| compound | space group | case | method | remark | result |
|---|---|---|---|---|---|
| TiSi₂ | Fddd, no. 70 | bismuth diffusion via vacancies, substitutional on the Si site, paired with V_Si, lattice parameters a < b < c | RPBE on r²SCAN geometries | not checked against measurements; activation energies built on it missed their lab check | migration barrier (within the (001) plane) 1.17 eV; upper bound on the migration barrier (in all three dimensions) 1.22 eV; top of the highest hop in which the guest moves (above the lowest guest-vacancy pair) 0.81 eV |
| TaN | P-6m2, no. 187 | lanthanum diffusion via vacancies, Ta-site substitutional–vacancy pair, vacancy also on the Ta site | PBEsol on r²SCAN geometries | not checked against measurements; a structure wasn't relaxed in its final electronic state; activation energies built on it missed their lab check | migration barrier (within the (001) plane) 4.43 eV; upper bound on the migration barrier (in all three dimensions) 4.52 eV; top of the highest hop in which the guest moves (above the lowest guest-vacancy pair) 1.31 eV |
| diffusion of the interstitial B along the Σ5 (310)[001] symmetric tilt grain boundary in fluorite CoSi2 | - | - | GGA-PBEsol | not checked against measurements; a path might leave an antisite behind | migration barrier (along [001]) 1.64 eV; migration barrier (along [1-30]) 1.99 eV |
| Ni₂Al₃ | P-3m1, no. 164 | cadmium diffusion via vacancies, Al-site substitutional–vacancy pair, vacancy also on the Al site | PBEsol on r²SCAN geometries | not checked against measurements; an upper bound; activation energies built on it missed their lab check | migration barrier (within the (001) plane) 1.03 eV; upper bound on the migration barrier (in all three dimensions) 1.59 eV; top of the highest hop in which the guest moves (above the lowest guest-vacancy pair) 0.65 eV |
| Ni₃Si | Pm-3m, no. 221 | Znᵢ migration | RPBE on r²SCAN geometries | not checked against measurements | migration barrier (within the (001) plane) 0.67 eV; migration barrier (in all three dimensions) 1.15 eV; solution energy at the highest saddle (against bulk Zn) 4.09 eV; energy of the true interstitial above the lowest form, where it takes a host atom's site 0.57 eV; migration barrier as a true interstitial, never resting on a host atom's site 0.94 eV |
| NbN | P-6m2, no. 187 | rhodium diffusion via vacancies, Nb-site substitutional–vacancy pair, vacancy also on the Nb site | PBEsol on r²SCAN geometries | not checked against measurements; activation energies built on it missed their lab check | migration barrier (within the (001) plane) 3.11 eV; upper bound on the migration barrier (in all three dimensions) 3.75 eV; top of the highest hop in which the guest moves (above the lowest guest-vacancy pair) 2.86 eV |
| Ti₂N | P4₂/mnm, no. 136 | calcium diffusion via vacancies, Ti-site substitutional–vacancy pair, vacancy also on the Ti site | PBEsol on r²SCAN geometries | not checked against measurements; activation energies built on it missed their lab check | migration barrier (along [001]) 2.41 eV; upper bound on the migration barrier (in all three dimensions) 2.57 eV; top of the highest hop in which the guest moves (above the lowest guest-vacancy pair) 0.61 eV |
| θ-Al₂O₃ | - | V(O)-mediated S(O) diffusion, path: the lowest for long-range travel along one line, charge 0 | DD-r²SCAN | not checked against measurements | migration barrier 4.38 eV; migration volume (positive if pressure raises the barrier) 5.5 Å³; slope of the migration barrier with tensile biaxial strain in the (001) plane -191 meV/%; slope of the migration barrier with tensile strain under uniaxial stress along [100] -36 meV/% |
| TiN | Fm-3m, no. 225 | beryllium diffusion via vacancies, N-site substitutional–vacancy pair, vacancy also on the N site | RPBE on r²SCAN geometries | not checked against measurements; activation energies built on it missed their lab check | migration barrier (in all three dimensions) 2.03 eV; top of the highest hop in which the guest moves (above the lowest guest-vacancy pair) 1.99 eV |
| diffusion of the pair of substitutional Cl and a vacancy on Al sites along the Σ5 (210)[001] symmetric tilt grain boundary in L12 Al3Sc | - | - | GGA-PBEsol | not checked against measurements | migration barrier (along [001]) 1.58 eV; migration barrier (along [1-20]) 1.73 eV; migration barrier in the easiest direction minus the bulk's 0.07 eV; migration barrier in the easiest direction minus the bulk's, plus the segregation energy -2.23 eV |
| diffusion of the Cu vacancy in bulk θ-CuAl2 | - | - | rev-vdW-DF2 | the same calculation in r2SCAN missed its lab check | migration barrier 0.69 eV |
| NiSi₂ | Fm-3m, no. 225 | lanthanum diffusion via vacancies, Si-site substitutional–vacancy pair, vacancy also on the Si site | r²SCAN | not checked against measurements; an upper bound; activation energies built on it missed their lab check | migration barrier (in all three dimensions) 2.14 eV |
| diffusion of the pair of substitutional Cl and a vacancy on Ru sites along the Σ5 (210)[001] symmetric tilt grain boundary in CsCl-type RuAl | - | - | GGA-PBEsol | not checked against measurements | migration barrier (along [1-20]) 4.18 eV |
| IrSi | Pnma, no. 62 | Geᵢ migration, cell setting with b < a < c | PBEsol on r²SCAN geometries | not checked against measurements; a lower, disordered structure isn't counted | migration barrier (along [010]) 1.01 eV; migration barrier (within the (100) plane) 1.52 eV; migration barrier (in all three dimensions) 1.64 eV; solution energy at the highest saddle (against bulk Ge) 3.49 eV; energy of the true interstitial above the lowest form, where it takes a host atom's site 0.58 eV; migration barrier as a true interstitial, never resting on a host atom's site 1.24 eV |
| TiC | Fm-3m, no. 225 | interstitial vanadium diffusion | optB86b-vdW on r²SCAN geometries | not checked against measurements | migration barrier (in all three dimensions) 0.84 eV; solution energy at the highest saddle (against bulk V) 7.61 eV |
| rhombohedral LaAlO₃ | - | Coᵢ migration, path: the lowest for long-range travel, charge 0 | GGA-PBEsol | not checked against measurements | migration barrier 1.40 eV |
| TiB2 | P6/mmm | Zn migration by the interstitial mechanism | RPBE on r²SCAN geometries | not checked against measurements | migration barrier (within the (001) plane) 1.85 eV; migration barrier (in all three dimensions) 2.31 eV; energy of the true interstitial above the lowest form, where it takes a host atom's site 1.65 eV; migration barrier as a true interstitial, never resting on a host atom's site 0.20 eV |
| Ru₂Al₃ | I4/mmm, no. 139 | ruthenium vacancy hopping, matrix self-diffusion | optB86b-vdW on r²SCAN geometries | not checked against measurements; activation energies built on it missed their lab check | migration barrier (within the (001) plane) 2.97 eV; upper bound on the migration barrier (in all three dimensions) 6.39 eV |
| Ni₂Si | Pnma, no. 62 | Ptᵢ migration, cell setting with b < a < c | r²SCAN | not checked against measurements; the whole cell distorts, so it may depend on the cell's size | migration barrier (along [010]) 1.42 eV; migration barrier (within the (100) plane) 1.45 eV; migration barrier (in all three dimensions) 1.63 eV; solution energy at the highest saddle (against bulk Pt) 4.46 eV |
| Ta₄N₅ | I4/m, no. 87 | Naᵢ migration | PBEsol on r²SCAN geometries | not checked against measurements; a lower path may be missing | migration barrier (along [001]) 5.94 eV; upper bound on the migration barrier (in all three dimensions) 5.94 eV; solution energy at the highest saddle (against bulk Na) 6.45 eV |
| IrAl | Pm-3m, no. 221 | gold diffusion via vacancies, Al-site substitutional–vacancy pair, vacancy also on the Al site | r²SCAN | not checked against measurements; the ideal crystal is unstable in this method; activation energies built on it missed their lab check | migration barrier (in all three dimensions) 2.42 eV; top of the highest hop in which the guest moves (above the lowest guest-vacancy pair) 2.42 eV |
| PtAl₂ | Fm-3m, no. 225 | nickel diffusion via vacancies, Al-site substitutional–vacancy pair, vacancy also on the Al site | PBEsol on r²SCAN geometries | not checked against measurements; activation energies built on it missed their lab check | migration barrier (along [110]) 1.19 eV; upper bound on the migration barrier (in all three dimensions) 1.20 eV; top of the highest hop in which the guest moves (above the lowest guest-vacancy pair) 1.19 eV |
| Ta₂C | P-3m1, no. 164 | rhodium diffusion via vacancies, Ta-site substitutional–vacancy pair, vacancy also on the Ta site | PBEsol on r²SCAN geometries | not checked against measurements; activation energies built on it missed their lab check | migration barrier (within the (001) plane) 3.23 eV; upper bound on the migration barrier (in all three dimensions) 5.53 eV; top of the highest hop in which the guest moves (above the lowest guest-vacancy pair) 3.15 eV |
| HfB₂ | P6/mmm, no. 191 | Ptᵢ migration | PBEsol on r²SCAN geometries | not checked against measurements | migration barrier (within the (001) plane) 4.46 eV; upper bound on the migration barrier (in all three dimensions) 4.73 eV; energy of the true interstitial above the lowest form, where it takes a host atom's site 4.10 eV; migration barrier as a true interstitial, never resting on a host atom's site 0.36 eV |
| c-BN | - | Znᵢ migration, path: the lowest for long-range travel, charge 0 | DD-r²SCAN | not checked against measurements | migration barrier 4.14 eV; migration volume (positive if pressure raises the barrier) -1.8 Å³; slope of the migration barrier with tensile biaxial strain in the (001) plane (minimum over orientations) -2 meV/%; slope of the migration barrier with tensile biaxial strain in the (001) plane (maximum over orientations) 116 meV/%; slope of the migration barrier with tensile strain under uniaxial stress along [110] (minimum over orientations) -134 meV/%; slope of the migration barrier with tensile strain under uniaxial stress along [110] (maximum over orientations) 237 meV/% |
| ZrSi2 | Cmcm | V migration by the vacancy mechanism, on Zr's site, paired with a vacancy of Zr, axes c < a < b | r²SCAN | not checked against measurements; an upper bound; activation energies built on it missed their lab check | migration barrier (along [100]) 4.47 eV; upper bound on the migration barrier (within the (010) plane) 4.59 eV; upper bound on the migration barrier (in all three dimensions) 5.68 eV; top of the highest hop in which the guest moves (above the lowest guest-vacancy pair) 3.80 eV |
| WSi2 | I4/mmm | Nb migration by the interstitial mechanism | RPBE on r²SCAN geometries | not checked against measurements | migration barrier (within the (001) plane) 1.89 eV; upper bound on the migration barrier (in all three dimensions) 3.56 eV; energy of the true interstitial above the lowest form, where it takes a host atom's site 0.61 eV; migration barrier as a true interstitial, never resting on a host atom's site 1.36 eV |
| zircon-type ZrSiO₄ | - | Wᵢ migration, path: the lowest for long-range travel along one line, charge +2 | HSE | a change of spin could lower the barrier; not checked against measurements | migration barrier 1.14 eV; migration volume (positive if pressure raises the barrier) 3.6 Å³ |
| Re | P6₃/mmc, no. 194 | tin diffusion via vacancies, Re-site substitutional–vacancy pair, vacancy also on the Re site | r²SCAN | not checked against measurements | migration barrier (within the (001) plane) 2.00 eV; upper bound on the migration barrier (in all three dimensions) 2.01 eV; top of the highest hop in which the guest moves (above the lowest guest-vacancy pair) 1.09 eV; solute-vacancy binding energy (positive if they attract) 0.52 eV |
| rutile GeO2 | P42/mnm | W migration by the interstitial mechanism, path: the lowest for long-range travel along one line, charge +3 | HSE | not checked against measurements | migration barrier 2.38 eV |
| MoC | P-6m2, no. 187 | gold diffusion via vacancies, C-site substitutional–vacancy pair, vacancy also on the C site | RPBE on r²SCAN geometries | not checked against measurements; an upper bound; activation energies built on it missed their lab check | migration barrier (within the (001) plane) 2.85 eV; upper bound on the migration barrier (in all three dimensions) 3.96 eV; top of the highest hop in which the guest moves (above the lowest guest-vacancy pair) 1.75 eV |
| Ta4N3 | I4/mmm | Re migration by the interstitial mechanism, vacancy-ordered rock-salt structure | PBEsol on r²SCAN geometries | not checked against measurements | migration barrier (in all three dimensions) 2.82 eV; solution energy at the highest saddle (against bulk Re) 11.00 eV |